First-principles data

We ran DFT (r2SCAN) on VPd2Ag (P4/mmm) and found that its logarithmic volume derivative of the magnetic moment is 1.74 and its bulk modulus B is 144 GPa.
We ran r2SCAN+rVV10 on tetragonal Ba1 Bi2 Mg1 Sc1 (No. 119) and found that its logarithmic volume derivative of the magnetic moment is 1.64 and its bulk modulus B is 37.7 GPa.
When Ba4Bi3MnO12 (Im-3m) is calculated with DFT (r2SCAN), the logarithmic volume derivative of the magnetic moment is 0.27 and the bulk modulus B is 131 GPa.
When TiFe2Pt (P4/mmm) is calculated with DFT (r2SCAN), the logarithmic volume derivative of the magnetic moment is 1.02 and the bulk modulus B is 183 GPa.
When Sc8CoPt2 (C2/m) is calculated with DFT (r2SCAN), the logarithmic volume derivative of the magnetic moment is 4.10 and the bulk modulus B is 81.2 GPa.
When V4MnSi3 (I4/mcm) is calculated with DFT (r2SCAN), the logarithmic volume derivative of the magnetic moment is 2.54 and the bulk modulus B is 187 GPa.
We ran r2SCAN+U on monoclinic Ag1 F4 Ni1 (No. 14) and found that its logarithmic volume derivative of the magnetic moment is 0.14 and its bulk modulus B is 92.2 GPa.
When tetragonal Fe1 Ni4 (No. 87) is calculated with DFT (r2SCAN), the logarithmic volume derivative of the magnetic moment is 0.62 and the bulk modulus B is 209 GPa.